r2SCAN gives GaVO₄ [P3₁21] a bulk modulus B_0 of 16 GPa.
r²SCAN+rVV10 predicts that Ca₂YN₂ [R-3m] has a lowest principal plasma energy of 0.42 eV, a ratio of the second-largest to the largest principal plasma energy of 1, a planar-surface α_s of 72 %, a luminous transmittance in daylight (10 nm film) of 65 %, a localised surface plasmon Q factor (−ε_1/ε_2) for 1064 nm light of 0.00 and a R at 1064 nm of 22 %.
r2SCAN gives LuHO [F-43m] a density of 9.37 g/cm3, a formation energy ΔE_cp relative to the most competing phases of -21 meV per atom and a cohesion energy of 5.64 eV atom⁻¹.
r²SCAN, without spin-orbit coupling, at 300 K predicts that Ge₄CO₆ [F-43m] has an electron density-of-states effective mass of 0.38 m₀ and a hole DOS mass of 16.19 m₀.
r²SCAN+U gives Mg₇VO₈ [Fm-3m] a formation energy from the elements of -2.92 eV atom⁻¹.
r²SCAN+U predicts that CuBe₄O₄F [P-3m1] has an average volume per atom of 7.8 Å³/atom.
r²SCAN+rVV10 gives Tl₃LaIn₆Sn₆Te₁₈ [R32] a magnetization M of 0.00 μ_B/atom.
HSE06+D3 gives AgNO₃ [R3c] a calculated E_g^dir of 4.01 eV, a density of 4.34 g/cm3 and a formation energy ΔE_cp relative to the most competing phases of -84 meV per atom. In the lab, AgNO3 (Pbca) shows a density of 4.35 g/cm³ (298 K).
r2SCAN predicts that AgO [P4₂/m] has a bulk modulus B_0 of 116 GPa.
HSE06 gives LuBi₃O₆ [R-3] (wavelength: 193) a refractive index n at 193 nm from the HSE06 band structure of 2.36 and a birefringence at 193 nm from the HSE06 band structure of 0.204.
HSE06 predicts that LiSr₂InB₄O₁₀ [P2₁/c] has a calculated E_gap of 5.86 eV.
G0W0 from r²SCAN predicts that D03 TaW₃ has an inelastic lifetime τ of 2 eV electrons in the G0W0 approximation of 20.9 fs, an electron λ_inel (2 eV, G₀W₀) of 16.8 nm, an electron λ_inel (5 eV, G₀W₀) of 1.3 nm, a quasihole lifetime at 2 eV from one-shot GW of 10.1 fs and a G0W0 hole inelastic mean free path at 2 eV of 4.4 nm.
Boltzmann equation in r²SCAN gives BeSiAs₂ [P-42c] (temperature: 300) a Tr(κ_L)/3 (r2SCAN, T = 300 K) of 108.9 W/mK, a r2SCAN BTE phonon thermal conductivity κ_ph in the direction of poorest heat conduction at 300 K of 108.12 W/mK, a lattice thermal conductivity anisotropy ratio κ_max/κ_min at 300 K (BTE, r2SCAN) of 1.02 and a mean relative phonon linewidth at 300 K (BTE, r2SCAN) of 0.24 %.
r2SCAN predicts that Sr₉W₄O₂₁ [R-3c] has a magnetization M of 0.00 μ_B/atom.
r2SCAN predicts that Zr₇TiNi₄ [Imma] has a magnetization M of 0.00 μ_B/atom.
r²SCAN+U predicts that FeMoO₃ [P-1] has a calculated E_gap of 1.05 eV.
r²SCAN+rVV10 gives Li₂Sn₂Te₃ [R-3m] an average volume per atom of 28.1 Å³/atom.
r2SCAN predicts that Cu5Te4 [Pmm2] has a modulus of rigidity (G) of 11 GPa and a Young's modulus (Y) of 28 GPa.
r²SCAN+rVV10 predicts that TmCuZnS₃ [R3m] has an average volume per atom of 19.4 Å³/atom.
r²SCAN+rVV10 gives a (100) slab of ZnSbAsO₄ [Pbam] a surface energy per unit area of 0.57 J m⁻².
rev-vdW-DF2 gives CsAu3 [P-62m] a formation energy from the elements of -0.20 eV atom⁻¹.
HSE06 gives NaBiSe₂ [P4₁2₁2] a calculated E_gap of 1.26 eV.
linear response in r²SCAN predicts that TcRuSi [I4mm] (spin-orbit: if heavy) has an electron-phonon mass enhancement parameter λ at the r2SCAN level, after any spin-orbit coupling correction of 0.72.
r2SCAN predicts that BeB4S7 [C2] has a bulk modulus B_0 of 95 GPa.